Calculated properties

## K2ScTe3O12 [R-3m]
r²SCAN results
mean Bader basin volume V_Bader of K: 23.5 Å³
mean Bader basin volume V_Bader of Sc: 8.2 Å³
mean Bader basin volume V_Bader of Te: 8.4 Å³
mean Bader basin volume V_Bader of O: 15.7 Å³

## TiMo [No. 59]
r²SCAN results
mean Bader basin volume V_Bader of Ti: 12.6 Å³
mean Bader basin volume V_Bader of Mo: 19.5 Å³

## ScRhIn [No. 189]
r²SCAN results
mean Bader basin volume V_Bader of Sc: 11.3 Å³
mean Bader basin volume V_Bader of Rh: 23.6 Å³
mean Bader basin volume V_Bader of In: 20.8 Å³

## FeRhPt3 [Cmcm]
r²SCAN results
mean Bader basin volume V_Bader of Fe: 9.6 Å³
mean Bader basin volume V_Bader of Rh: 14.1 Å³
mean Bader basin volume V_Bader of Pt: 16.3 Å³

## Mg4Ag2Al [R-3m]
r²SCAN results
mean Bader basin volume V_Bader of Mg: 7.7 Å³
mean Bader basin volume V_Bader of Ag: 40.4 Å³
mean Bader basin volume V_Bader of Al: 27.4 Å³

## Ca5Y [No. 123]
r²SCAN results
mean Bader basin volume V_Bader of Ca: 35.3 Å³
mean Bader basin volume V_Bader of Y: 70.2 Å³

## FeGeF4 [No. 31]
r2SCAN+U results
mean Bader basin volume V_Bader of Fe: 10.9 Å³
mean Bader basin volume V_Bader of Ge: 17.9 Å³
mean Bader basin volume V_Bader of F: 14.5 Å³

## Ca2N2F [No. 15]
r²SCAN results
mean Bader basin volume V_Bader of Ca: 12.9 Å³
mean Bader basin volume V_Bader of N: 15.3 Å³
mean Bader basin volume V_Bader of F: 17.3 Å³

## EuAgP4O12 [No. 14]
r²SCAN results
mean Bader basin volume V_Bader of Ag: 19.3 Å³
mean Bader basin volume V_Bader of Eu: 15.0 Å³
mean Bader basin volume V_Bader of P: 2.8 Å³
mean Bader basin volume V_Bader of O: 15.4 Å³

## TeF4 [No. 15]
r2SCAN+rVV10 results
mean Bader basin volume V_Bader of Te: 17.1 Å³
mean Bader basin volume V_Bader of F: 15.1 Å³

## Sr2FeO4 [No. 139]
r2SCAN+U results
mean Bader basin volume V_Bader of Sr: 16.1 Å³
mean Bader basin volume V_Bader of Fe: 6.7 Å³
mean Bader basin volume V_Bader of O: 13.4 Å³

## VRu3 [No. 25]
r²SCAN results
mean Bader basin volume V_Bader of V: 9.4 Å³
mean Bader basin volume V_Bader of Ru: 14.8 Å³

## Pt3CuZn4 [I4/mmm]
r²SCAN results
mean Bader basin volume V_Bader of Pt: 18.6 Å³
mean Bader basin volume V_Bader of Cu: 12.1 Å³
mean Bader basin volume V_Bader of Zn: 10.7 Å³

## Ba2MgSbAs [No. 36]
r2SCAN+rVV10 results
mean Bader basin volume V_Bader of Ba: 30.0 Å³
mean Bader basin volume V_Bader of Mg: 8.3 Å³
mean Bader basin volume V_Bader of Sb: 60.6 Å³
mean Bader basin volume V_Bader of As: 45.1 Å³

## RbCoC4O4 [C2/c]
r²SCAN results
mean Bader basin volume V_Bader of Rb: 28.3 Å³
mean Bader basin volume V_Bader of Co: 13.4 Å³
mean Bader basin volume V_Bader of C: 13.0 Å³
mean Bader basin volume V_Bader of O: 20.2 Å³

## Co6Ni8Pt [No. 148]
r²SCAN results
mean Bader basin volume V_Bader of Co: 10.5 Å³
mean Bader basin volume V_Bader of Ni: 10.7 Å³
mean Bader basin volume V_Bader of Pt: 16.3 Å³